{"compound": "Sn₄GeSe₅", "space_group": "R-3m", "method": "DFT-r2SCAN", "B0 [GPa]": 55}
{"compound": "BaCuBiSe3", "space_group": "P21/m", "method": "DFT-PBEsol", "B0 [GPa]": 43}
{"compound": "TiCrMo", "space_group": "Imma", "method": "MACE-MPA-0 (machine-learned potential)", "B0 [GPa]": 179}
{"compound": "Ca₂AuMg", "space_group": "P4/mmm", "method": "BLYP", "B0 [GPa]": 36}
{"compound": "CdSc₂O", "space_group": "R3m", "method": "DFT-PBEsol", "B0 [GPa]": 99}
{"compound": "La2Al2SeS3", "space_group": "Cm", "method": "DFT-PBEsol", "B0 [GPa]": 70}
{"compound": "Rb4SeTe", "space_group": "R-3m", "method": "DFT-PBEsol", "B0 [GPa]": 14}
{"compound": "ScCdAlO4", "space_group": "R3m", "method": "DFT-PBEsol", "B0 [GPa]": 168}
{"compound": "Sc₃SnO", "space_group": "Pm-3m", "method": "DFT (LDA)", "B0 [GPa]": 118}
{"compound": "LaAuPb", "space_group": "P63mc", "method": "DFT-PBEsol", "B0 [GPa]": 71}
{"compound": "Cu₃MoN₄", "space_group": "Pmn2₁", "method": "PET-OMat-S (machine-learned potential)", "B0 [GPa]": 144}
{"compound": "Ti₄IrCu₃", "space_group": "P4mm", "method": "MACE-MPA-0 (machine-learned potential)", "B0 [GPa]": 149}
{"compound": "SrSn₂", "space_group": "Pnma", "method": "DFT-r2SCAN", "B0 [GPa]": 27}
{"compound": "TaV5Se4", "space_group": "Cmmm", "method": "rVV10", "B0 [GPa]": 71}
{"compound": "V₂Al₅Zn", "space_group": "Cmmm", "method": "DFT-PBEsol", "B0 [GPa]": 128}
{"compound": "Ba₃SeO₆", "space_group": "R-3", "method": "PET-OMat-S+D3(BJ) (machine-learned potential)", "B0 [GPa]": 99}
{"compound": "Ga₃Bi₃TeSe₅", "space_group": "Cm", "method": "DFT-PBEsol", "B0 [GPa]": 43}
{"compound": "NiAlP", "space_group": "F-43m", "method": "DFT-PBEsol", "B0 [GPa]": 148}
{"compound": "MgZrPdAg", "space_group": "F-43m", "method": "DFT-r2SCAN", "B0 [GPa]": 116}
{"compound": "RuIr₂Cu", "space_group": "P4/mmm", "method": "PET-OMat-S (machine-learned potential)", "B0 [GPa]": 256}
{"compound": "K₂SnHfTe₄", "space_group": "P2/m", "method": "DFT-PBEsol", "B0 [GPa]": 30}
{"compound": "Ca₂PdSi", "space_group": "Amm2", "method": "DFT-PBEsol", "B0 [GPa]": 48}
{"compound": "TaW2MoAs4", "space_group": "Pmm2", "method": "DFT-PBEsol", "B0 [GPa]": 206}
{"compound": "LiZn₂GaS₄", "space_group": "I-42m", "method": "DFT-HSE06", "B0 [GPa]": 61}
{"compound": "LiAgGa2Te4", "space_group": "I-4", "method": "DFT-PBEsol", "B0 [GPa]": 38}
{"compound": "YAgCuSi₂", "space_group": "I-4m2", "method": "DFT-HSE06", "B0 [GPa]": 109}
{"compound": "BeMg₄Se₃Te₂", "space_group": "Imm2", "method": "MACE-MPA-0 (machine-learned potential)", "B0 [GPa]": 48}
{"compound": "VRuSi", "space_group": "I4mm", "method": "DFT-PBEsol", "B0 [GPa]": 243}
{"compound": "Ba₄SSe₃", "space_group": "P4/mmm", "method": "HSE03", "B0 [GPa]": 39}
{"compound": "In₂GaAl₃Sb₆", "space_group": "P-4m2", "method": "PET-OMAD-S+D3(BJ) (machine-learned potential)", "B0 [GPa]": 52}
{"compound": "MgCu2SiSeTe3", "space_group": "Cm", "method": "MACE-MPA-0 (machine-learned potential)", "B0 [GPa]": 48}
{"compound": "RbWF₆ (rubidium hexafluorotungstate(V))", "space_group": "R-3", "method": "PET-OMat-S (machine-learned potential)", "B0 [GPa]": 15}